Simulation summary

crystal; symmetry; system; functional; remark; result; experimental value
Hf₂SnGeO₈; I4̄m2, tetragonal; -; DFT (PBE); -; V/N 12.6 Å³/atom; -
CoFe; Cmmm, orthorhombic; -; DFT (PBE); -; "a-axis lattice constant 2.825 Å; cell parameter along the b axis 4.035 Å; c-axis lattice parameter 3.997 Å; theoretical density 8.366 g/cm^3; mean NN distance 2.447 Å; shortest interatomic distance 2.447 Å"; CoFe (phase not stated): density 8031 kg/m³
Hf₆C₅; C2/m, monoclinic; -; PET-MAD-S 1.6 (machine-learned potential); -; enthalpy of formation -1.08 eV per atom; -
SnGeSe₂; Pmc2₁, orthorhombic; 2D sheet, 2 layers; rev-vdW-DF2; doubtful; EA 4.16 eV; -